With rev-vdW-DF2, we obtain for SiH2Cl adsorbed on Si-terminated C54-TiSi2(111) precovered with 5.9 I per nm² (1.36 nm² cell) (remark: the layer has a lower arrangement that the search missed) a shortest bond from adsorbate Si to surface Si of 2.40 Å, a longest Si-H bond length within the adsorbate of 1.50 Å and a Si-Cl bond length within the adsorbate of 2.08 Å.